| Compound | Space group | Method | Average interband dielectric loss factor ε″ over the 800–2500 nm band |
|---|---|---|---|
| HfInTe₂ | R3m, rhombohedral | r2SCAN+rVV10 | 19 |
| Al₃CuTb₃Ge₂ | P-62m, hexagonal | DFT (r2SCAN) | 21 |
| CuSrS₂ | P4/nmm, tetragonal | DFT (r2SCAN) | 1.5 |
| AlMnO₄ | I4₁md, tetragonal | r2SCAN+U | 6.1 |
| MnRh₂Si | P4/mmm, tetragonal | DFT (r2SCAN) | 29 |
| AlHf₃B₈ | P6/mmm, hexagonal | DFT (r2SCAN) | 30 |
| NiBa₂As₂ | C2/m, monoclinic | r2SCAN+rVV10 | 9.5 |
| RuTbAsO | P4/nmm, tetragonal | DFT (r2SCAN) | 4.6 |
| CaVB4 | P6/mmm | DFT (r2SCAN) | 25 |
| bilayer manganite Mn₂LaSr₂O₇ | - | r2SCAN+U | 1.7 |
| Y₈As₄PS₃ | R-3m, rhombohedral | DFT (r2SCAN) | 0.77 |
| NbZrAs | Pmmn, orthorhombic | DFT (r2SCAN) | 40 |
| AgTi₂ZrC | P4/mmm, tetragonal | DFT (r2SCAN) | 21 |
| MoNb₂Ti₃B₄ | Amm2, orthorhombic | DFT (r2SCAN) | 31 |
| In₃PdLa₂CaGe₂ | Amm2, orthorhombic | DFT (r2SCAN) | 25 |
| GdNiSi2 | Cmcm | DFT (r2SCAN) | 21 |